DFT results

Q: What does DFT (r2SCAN) give for Ru2Te (space group P6_3/mmc)?
A: The E_f is 0.38 eV per atom.

Task: estimate the DFT-PBEsol result for Fe14CoCd (space group Cmmm).
Answer: net spin moment 2.10 μ_B/atom